Relaxed structures from a DFT study of interstitial Be at the As core of the 30° Shockley partial in BAs (F-43m)

They can include metastable forms and reference structures, such as a clean host or a free molecule. Learned potentials proposed many of the starting structures, and made any amorphous part.

The defect in the dipole's cell (As288B288Be), relaxed in r2SCAN:
577
Lattice="18.0959 -16.6167 0.8433 17.1672 16.6167 -0.6945 0 0 13.5337" pbc="T T T"
As 10.559 7.95 -0.268
B 12.534 8.637 -0.17
B 24.264 8.644 -0.209
B 14.583 3.106 -0.058
As 14.533 5.179 -0.115
As 20.403 5.18 -0.093
B 16.489 5.868 -0.092
B 22.342 5.879 -0.137
As 16.471 7.941 -0.105
As 22.324 7.941 -0.145
B 18.428 8.629 -0.099
As 12.55 10.721 -0.148
As 18.434 10.703 -0.076
B 14.527 11.4 -0.085
B 20.392 11.391 -0.093
As 18.514 2.415 -0.021
B 20.449 3.112 -0.047
As 14.573 13.475 -0.017
As 20.419 13.467 -0.038
B 16.548 14.17 0.009
As 10.854 -0.382 0.134
As 16.67 -0.35 0.086
B 12.771 0.331 0.075
B 18.599 0.343 0.065
B 22.66 -2.406 0.222
B 10.945 -2.455 0.25
As 24.715 -5.854 0.378
B 9.047 -5.27 0.395
As 9.054 -3.228 0.415
As 26.69 -3.017 0.42
As 7.097 -5.927 0.508
B 26.687 -5.13 0.47
B 5.214 -2.462 0.639
B 28.71 -2.374 0.774
As 5.25 -0.332 0.81
B 3.336 0.366 0.794
As 34.766 -0.353 0.972
B 32.853 0.355 1.019
As 3.55 2.443 1.001
B 5.566 3.096 1.084
As 28.854 -0.294 1.155
As 5.604 5.183 1.154
B 29.116 3.186 1.295
As 29.142 5.234 1.323
B 7.589 5.851 1.317
B 25.256 5.915 1.443
B 9.571 8.661 1.388
As 9.639 2.353 1.498
As 27.183 2.524 1.486
As 11.566 5.167 1.494
As 23.326 5.196 1.541
As 13.521 7.945 1.539
As 25.244 7.964 1.452
As 21.439 2.422 1.644
B 11.604 3.085 1.563
B 23.363 3.129 1.582
As 17.475 5.175 1.609
B 13.532 5.865 1.557
B 19.421 5.866 1.599
As 19.4 7.933 1.589
B 15.487 8.631 1.583
B 21.346 8.621 1.56
As 15.499 10.707 1.608
As 21.345 10.682 1.582
B 17.464 11.396 1.626
B 21.537 0.35 1.727
As 15.58 2.413 1.659
B 17.524 3.105 1.658
As 17.504 13.47 1.686
B 19.466 14.167 1.681
B 17.75 -13.47 1.844
As 13.744 -0.358 1.793
As 19.605 -0.348 1.759
As 25.4 -0.294 1.751
B 9.856 0.297 1.805
B 15.677 0.342 1.764
As 15.792 -14.171 1.854
As 17.8 -11.399 1.906
B 19.763 -10.71 1.923
As 19.783 -8.635 1.948
B 15.87 -7.942 1.944
As 15.856 -5.875 1.932
B 17.802 -5.183 1.921
As 11.915 -3.137 1.948
As 17.758 -3.112 1.871
B 13.841 -2.429 1.883
B 19.702 -2.419 1.868
As 8.028 -0.582 1.912
B 13.917 -10.696 1.957
As 13.924 -8.634 1.975
B 21.748 -7.95 1.991
As 21.742 -5.871 1.972
B 11.95 -5.204 1.987
B 23.705 -5.173 2.034
As 23.671 -3.092 1.964
B 25.623 -2.357 2.02
As 25.7 -8.663 2.137
B 10.026 -7.972 2.073
As 10.018 -5.918 2.082
As 27.682 -5.855 2.206
B 6.12 -5.261 2.229
B 8.082 -2.595 2.172
B 27.168 0.571 2.173
As 6.139 -3.214 2.292
B 29.668 -5.192 2.375
As 29.708 -3.112 2.449
B 31.711 -2.439 2.526
As 2.393 -0.355 2.498
B 6.295 0.334 2.522
B 0.469 0.353 2.542
As 31.901 -0.353 2.695
B 30.026 0.35 2.775
As 6.549 2.395 2.794
As 30.082 2.453 2.927
B 28.171 5.925 3.034
B 8.578 3.028 3.096
B 26.21 3.289 3.138
As 8.581 5.137 3.057
As 26.211 5.292 3.132
B 10.558 5.853 3.15
As 10.558 7.952 3.116
B 22.347 5.874 3.245
As 22.325 7.935 3.238
B 12.532 8.638 3.216
B 24.27 8.624 3.177
As 12.547 10.724 3.238
As 12.621 2.398 3.302
As 24.329 2.459 3.277
B 14.576 3.102 3.326
B 20.455 3.108 3.334
As 14.528 5.175 3.269
As 20.407 5.177 3.289
B 16.485 5.865 3.291
As 16.468 7.938 3.278
B 18.424 8.626 3.284
As 18.43 10.698 3.307
B 14.524 11.401 3.302
B 20.383 11.387 3.291
As 20.414 13.46 3.348
B 18.618 0.343 3.442
B 24.365 0.369 3.389
As 18.52 2.414 3.36
As 14.567 13.477 3.372
B 16.542 14.17 3.397
As 18.703 -14.173 3.523
B 20.68 -13.476 3.549
B 16.767 -2.421 3.55
As 10.807 -0.392 3.542
As 16.683 -0.35 3.462
As 22.481 -0.336 3.457
B 12.741 0.328 3.476
B 14.849 -13.462 3.573
As 14.883 -11.394 3.628
As 20.736 -11.403 3.615
B 16.833 -10.704 3.608
As 16.846 -8.634 3.631
B 18.8 -7.945 3.635
As 18.789 -5.873 3.622
B 14.874 -5.187 3.623
B 20.744 -5.185 3.643
As 14.832 -3.119 3.576
As 20.7 -3.112 3.586
B 10.93 -2.462 3.649
B 22.646 -2.406 3.609
B 22.715 -10.727 3.678
As 11.008 -8.646 3.743
As 22.738 -8.641 3.698
B 12.949 -7.948 3.679
As 12.935 -5.886 3.669
B 24.712 -7.953 3.794
As 24.717 -5.855 3.76
B 9.044 -5.261 3.81
As 9.033 -3.212 3.833
As 26.705 -3.031 3.797
As 7.097 -5.939 3.894
B 26.693 -5.137 3.85
B 5.196 -2.47 4.012
B 27.23 0.567 3.996
B 28.738 -2.391 4.135
As 5.292 -0.379 4.155
B 3.384 0.349 4.203
As 34.749 -0.352 4.377
As 28.986 -0.317 4.415
B 32.827 0.353 4.427
As 3.554 2.435 4.388
B 5.554 3.117 4.468
As 5.599 5.193 4.541
B 29.135 3.194 4.644
As 27.215 2.515 4.716
As 29.149 5.238 4.694
B 7.586 5.855 4.701
B 9.57 8.663 4.774
As 9.624 2.352 4.886
B 11.598 3.081 4.947
As 11.562 5.164 4.878
As 23.323 5.196 4.934
B 13.531 5.862 4.94
B 25.254 5.914 4.857
As 13.52 7.941 4.922
As 25.245 7.96 4.858
B 21.345 8.619 4.942
As 25.527 -0.279 5.011
As 15.584 2.413 5.038
As 21.435 2.422 5.036
B 17.527 3.105 5.038
B 23.358 3.13 4.973
As 17.475 5.175 4.991
B 19.422 5.865 4.98
As 19.399 7.932 4.97
B 15.486 8.628 4.965
As 15.498 10.703 4.99
As 21.341 10.68 4.965
B 17.461 11.392 5.009
B 15.694 0.342 5.136
B 21.519 0.349 5.134
As 17.501 13.466 5.069
B 19.456 14.165 5.061
As 15.785 -14.171 5.244
B 17.745 -13.471 5.233
As 13.769 -0.36 5.161
As 19.596 -0.348 5.159
B 9.795 0.296 5.236
As 17.798 -11.399 5.29
B 13.921 -10.693 5.336
B 19.761 -10.708 5.308
As 19.783 -8.633 5.332
B 15.871 -7.942 5.327
As 15.857 -5.875 5.315
B 17.802 -5.183 5.304
As 11.928 -3.144 5.326
As 17.757 -3.113 5.255
As 23.684 -3.081 5.342
B 13.851 -2.432 5.263
B 19.7 -2.42 5.254
As 13.926 -8.633 5.357
B 21.749 -7.947 5.374
As 21.746 -5.867 5.355
B 11.956 -5.213 5.37
B 23.711 -5.166 5.415
B 25.649 -2.344 5.384
As 25.699 -8.661 5.521
B 10.033 -7.991 5.458
As 10.03 -5.95 5.46
As 27.678 -5.852 5.593
B 6.115 -5.26 5.608
B 8.047 -2.568 5.559
As 6.119 -3.21 5.662
B 29.661 -5.186 5.765
As 29.695 -3.101 5.845
B 31.692 -2.432 5.917
As 8.037 -0.563 5.922
As 2.384 -0.356 5.87
B 6.227 0.333 5.866
B 0.477 0.354 5.919
As 31.804 -0.34 6.107
B 29.856 0.385 6.196
As 6.529 2.397 6.168
As 30.032 2.467 6.317
As 8.577 5.14 6.442
B 28.18 5.904 6.418
B 8.571 3.033 6.479
B 26.272 3.117 6.511
As 26.246 5.199 6.509
B 10.557 5.853 6.533
As 10.558 7.951 6.499
B 22.341 5.876 6.63
As 22.322 7.938 6.621
B 12.533 8.636 6.597
B 24.262 8.638 6.559
As 12.548 10.72 6.619
B 24.515 0.381 6.738
As 12.636 2.403 6.68
As 18.516 2.415 6.744
As 24.351 2.441 6.653
B 14.585 3.107 6.706
B 20.45 3.111 6.719
As 14.533 5.178 6.651
As 20.403 5.179 6.673
B 16.489 5.867 6.674
As 16.469 7.938 6.662
B 18.424 8.626 6.667
As 18.427 10.697 6.691
B 14.525 11.399 6.682
B 20.379 11.385 6.673
As 14.57 13.474 6.75
As 20.401 13.457 6.728
As 16.679 -0.351 6.846
As 22.562 -0.337 6.818
B 12.805 0.333 6.838
B 18.604 0.343 6.828
B 16.542 14.169 6.775
As 18.707 -14.173 6.905
B 20.68 -13.473 6.93
B 16.768 -2.423 6.934
As 10.905 -0.385 6.907
B 14.826 -13.469 6.96
As 14.874 -11.397 7.012
As 20.736 -11.4 6.998
B 16.828 -10.707 6.992
As 16.845 -8.635 7.015
B 18.8 -7.944 7.019
As 18.791 -5.872 7.005
B 14.875 -5.19 7.007
B 20.747 -5.182 7.027
As 14.835 -3.122 6.96
As 20.706 -3.108 6.968
B 10.946 -2.47 7.021
B 22.66 -2.407 6.989
B 22.713 -10.721 7.063
As 11.008 -8.662 7.129
As 22.736 -8.638 7.083
B 12.949 -7.955 7.063
As 12.937 -5.892 7.052
As 24.714 -5.852 7.145
B 24.711 -7.951 7.179
B 9.059 -5.305 7.172
B 26.687 -5.129 7.237
As 9.058 -3.283 7.169
As 26.691 -3.016 7.187
As 7.095 -5.936 7.27
B 5.174 -2.468 7.381
B 28.711 -2.373 7.54
As 5.208 -0.364 7.506
B 3.325 0.357 7.588
As 34.757 -0.352 7.738
B 32.847 0.356 7.785
As 3.542 2.438 7.773
As 28.855 -0.294 7.921
B 5.55 3.114 7.851
As 5.597 5.192 7.924
B 29.117 3.185 8.063
As 29.143 5.232 8.091
B 7.584 5.856 8.085
B 25.256 5.912 8.211
As 25.246 7.96 8.219
B 9.571 8.662 8.155
As 9.656 2.366 8.259
As 27.183 2.523 8.254
B 11.618 3.094 8.326
B 23.363 3.128 8.349
As 11.571 5.172 8.259
As 23.326 5.195 8.308
B 13.536 5.869 8.323
As 13.522 7.946 8.306
B 15.487 8.632 8.349
B 21.347 8.623 8.325
As 21.345 10.685 8.344
As 15.587 2.415 8.423
As 21.439 2.422 8.411
B 17.529 3.107 8.423
As 17.477 5.177 8.375
B 19.423 5.867 8.365
As 19.401 7.934 8.354
As 15.497 10.707 8.375
B 17.46 11.395 8.393
B 19.45 14.167 8.443
As 13.782 -0.359 8.549
As 19.606 -0.348 8.526
As 25.4 -0.294 8.519
B 15.701 0.343 8.524
B 21.537 0.35 8.494
As 17.495 13.469 8.454
As 15.789 -14.17 8.621
B 17.747 -13.469 8.612
As 17.76 -3.112 8.638
B 13.854 -2.432 8.646
B 19.703 -2.42 8.635
As 8.084 -0.561 8.552
B 9.911 0.316 8.57
As 17.798 -11.398 8.673
B 13.918 -10.697 8.725
B 19.761 -10.708 8.691
As 13.925 -8.636 8.743
As 19.782 -8.634 8.716
B 15.871 -7.943 8.712
As 15.857 -5.876 8.7
As 21.742 -5.87 8.741
B 17.803 -5.183 8.688
As 11.931 -3.146 8.707
As 23.671 -3.092 8.731
B 10.034 -7.99 8.842
B 21.747 -7.948 8.759
As 10.032 -5.946 8.844
B 11.958 -5.213 8.753
B 23.704 -5.172 8.802
B 25.623 -2.357 8.787
As 25.699 -8.661 8.905
B 8.076 -2.578 8.854
B 27.168 0.571 8.94
As 27.681 -5.854 8.973
B 6.121 -5.25 8.985
As 6.131 -3.196 9.021
B 29.668 -5.192 9.142
As 29.708 -3.112 9.217
B 6.295 0.318 9.16
B 31.711 -2.439 9.294
As 2.361 -0.355 9.26
B 0.449 0.353 9.312
As 31.9 -0.353 9.462
B 30.025 0.35 9.543
As 6.555 2.383 9.533
As 30.081 2.453 9.695
As 8.584 5.138 9.821
B 28.172 5.923 9.805
B 8.588 3.029 9.855
B 26.21 3.288 9.906
As 26.211 5.292 9.9
B 10.561 5.855 9.915
As 10.559 7.953 9.882
B 24.271 8.628 9.941
As 24.329 2.459 10.045
As 14.535 5.181 10.035
B 22.348 5.875 10.012
As 16.471 7.941 10.045
As 22.327 7.938 10.003
B 12.533 8.64 9.983
B 18.426 8.629 10.05
As 12.547 10.725 10.006
As 12.641 2.409 10.063
As 18.521 2.415 10.128
B 14.589 3.11 10.091
B 20.456 3.109 10.102
As 20.408 5.179 10.056
B 16.49 5.869 10.057
As 18.431 10.7 10.073
B 14.524 11.401 10.07
B 20.385 11.389 10.053
As 14.566 13.477 10.141
As 20.41 13.461 10.104
As 16.687 -0.349 10.232
As 22.48 -0.336 10.225
B 12.802 0.339 10.218
B 18.62 0.344 10.212
B 24.364 0.369 10.157
B 16.541 14.17 10.166
As 18.698 -14.173 10.291
B 14.848 -13.462 10.341
B 20.675 -13.473 10.315
As 14.836 -3.119 10.344
B 16.77 -2.421 10.318
As 10.9 -0.374 10.277
As 14.882 -11.394 10.396
As 20.734 -11.401 10.382
B 16.832 -10.704 10.376
B 22.713 -10.726 10.448
As 16.846 -8.634 10.399
B 12.95 -7.949 10.447
B 18.8 -7.944 10.403
As 12.938 -5.888 10.437
As 18.789 -5.873 10.39
B 14.876 -5.187 10.391
B 20.743 -5.184 10.412
As 20.699 -3.112 10.354
B 10.952 -2.453 10.399
B 22.646 -2.406 10.376
As 11.01 -8.65 10.514
As 22.737 -8.641 10.468
As 24.716 -5.855 10.528
B 9.053 -5.268 10.55
As 9.053 -3.221 10.527
B 24.711 -7.952 10.563
As 7.101 -5.932 10.648
B 26.692 -5.137 10.618
As 26.705 -3.031 10.565
B 5.189 -2.46 10.745
B 27.23 0.566 10.765
B 28.738 -2.391 10.903
As 5.267 -0.369 10.855
B 3.363 0.352 10.948
As 34.742 -0.352 11.147
As 3.553 2.434 11.149
As 28.986 -0.318 11.183
B 32.822 0.353 11.198
B 5.564 3.094 11.227
As 5.604 5.181 11.304
B 29.135 3.194 11.413
As 27.215 2.515 11.484
As 29.149 5.238 11.464
B 7.588 5.851 11.467
B 9.57 8.662 11.541
As 8.089 -0.481 11.638
As 9.664 2.372 11.643
As 11.574 5.174 11.643
B 25.254 5.918 11.624
As 25.245 7.965 11.624
B 11.621 3.098 11.711
B 23.358 3.131 11.741
As 23.323 5.198 11.7
B 13.538 5.87 11.706
B 19.424 5.868 11.748
As 13.524 7.946 11.689
As 19.403 7.937 11.737
B 15.49 8.632 11.732
B 21.351 8.625 11.708
As 21.347 10.691 11.727
As 25.527 -0.279 11.778
As 15.585 2.415 11.807
As 21.435 2.423 11.804
B 17.528 3.107 11.807
As 17.477 5.178 11.758
As 15.501 10.705 11.758
B 17.466 11.395 11.776
As 17.507 13.467 11.837
B 19.468 14.167 11.826
As 13.769 -0.357 11.936
As 19.594 -0.348 11.929
B 9.915 0.322 11.95
B 15.694 0.344 11.909
B 21.518 0.35 11.903
As 15.784 -14.171 12.012
B 17.744 -13.47 12.001
As 17.756 -3.112 12.024
B 13.85 -2.429 12.029
B 19.699 -2.419 12.023
As 17.797 -11.399 12.058
B 13.921 -10.693 12.105
B 19.76 -10.707 12.075
As 13.926 -8.632 12.126
As 19.783 -8.633 12.099
B 15.871 -7.941 12.096
B 21.749 -7.947 12.143
As 15.856 -5.874 12.085
As 21.746 -5.867 12.123
B 11.955 -5.207 12.135
B 17.801 -5.182 12.073
As 11.926 -3.14 12.091
As 23.684 -3.081 12.109
B 10.03 -7.98 12.224
As 10.026 -5.933 12.223
B 23.711 -5.166 12.183
B 8.077 -2.519 12.246
B 25.649 -2.344 12.151
As 25.7 -8.663 12.288
As 27.678 -5.853 12.36
B 6.131 -5.257 12.374
As 6.118 -3.194 12.392
B 29.661 -5.187 12.532
As 29.695 -3.101 12.612
As 2.392 -0.357 12.625
B 6.329 0.322 12.563
B 31.692 -2.432 12.685
B 0.482 0.353 12.685
As 31.804 -0.34 12.877
As 6.562 2.382 12.927
B 29.856 0.384 12.965
As 30.033 2.466 13.085
B 8.591 3.024 13.243
As 8.584 5.135 13.205
B 28.178 5.91 13.185
B 26.272 3.118 13.277
As 26.246 5.201 13.276
B 10.561 5.853 13.299
As 24.351 2.442 13.42
Be 7.299 -1.141 13.518
B 24.515 0.382 13.505
As 12.632 2.403 13.45
As 22.562 -0.336 13.585
As 18.709 -14.173 13.671
B 14.826 -13.469 13.728
B 20.684 -13.473 13.692
As 14.827 -3.118 13.73
As 20.706 -3.107 13.735
B 16.763 -2.421 13.702
As 14.874 -11.397 13.78
As 20.738 -11.401 13.763
B 16.828 -10.706 13.76
B 22.717 -10.73 13.828
As 16.845 -8.635 13.782
As 22.739 -8.643 13.849
B 12.946 -7.951 13.83
B 18.8 -7.944 13.787
As 12.932 -5.887 13.821
As 18.791 -5.872 13.773
B 14.871 -5.187 13.776
B 20.747 -5.181 13.794
As 11.004 -8.651 13.897
B 24.712 -7.953 13.945
